Task: estimate the revTPSS result for Zr3TaSn2 [P-3m1].
Answer: density of electronic states g(E) within roughly 0.2 eV on either side of the Fermi level 0.635 states/eV per atom

Task: estimate the LDA result for Hg7Al [Fm-3m].
Answer: density of electronic states g(E) within roughly 0.2 eV on either side of the Fermi level 0.291 states/eV per atom

Q: What does r²SCAN give for Ga4NAs3 [Cm] (under +2.25% shear between [010] and [100])?
A: The density of electronic states g(E) within roughly 0.2 eV on either side of the Fermi level is 0.029 states/eV per atom, the elastic strain energy is 1.310 meV/atom and the τ is 0.956 GPa.

Task: estimate the HSE06 result for Y2Cu2In [P4/mbm].
Answer: density of electronic states g(E) within roughly 0.2 eV on either side of the Fermi level 0.656 states/eV per atom

Q: What does r2SCAN+rVV10 give for Sr2LiAuIn4 [Amm2]?
A: The density of electronic states g(E) within roughly 0.2 eV on either side of the Fermi level is 0.382 states/eV per atom.

Q: What does OFR2 give for IrPt2Cu3 [Pmmm]?
A: The density of electronic states g(E) within roughly 0.2 eV on either side of the Fermi level is 0.745 states/eV per atom.

Q: What does rev-vdW-DF2 give for Ti8W [I4/mmm] (fixed V8W cell)?
A: The density of electronic states g(E) within roughly 0.2 eV on either side of the Fermi level is 1.445 states/eV per atom.

Task: estimate the vdW-DF2 result for α′-Ag3In.
Answer: density of electronic states g(E) within roughly 0.2 eV on either side of the Fermi level 0.349 states/eV per atom and mean magnitude of the group velocity on the Fermi surface 11.09 10⁵ m/s

Q: What does LDA give for CrFe2AuN [P4/mmm]?
A: The density of electronic states g(E) within roughly 0.2 eV on either side of the Fermi level is 1.075 states/eV per atom, the spin polarisation in the vicinity of the Fermi level is -33.85 % and the largest on-site spin moment is 2.238 μB.

Task: estimate the PBEsol result for Pb2SiC [R3m].
Answer: density of electronic states g(E) within roughly 0.2 eV on either side of the Fermi level 0.319 states/eV per atom

Task: estimate the r²SCAN result for LiGe2 [R-3m] (+2% uniaxial strain along [0001]).
Answer: density of electronic states g(E) within roughly 0.2 eV on either side of the Fermi level 0.338 states/eV per atom, mean magnitude of the group velocity on the Fermi surface 6.905 10⁵ m/s, elastic strain energy 1.060 meV/atom and applied uniaxial stress (σ > 0 for tension) 1.038 GPa

Task: estimate the r2SCAN+rVV10 result for Ta2W6NbCr [Amm2].
Answer: density of electronic states g(E) within roughly 0.2 eV on either side of the Fermi level 0.438 states/eV per atom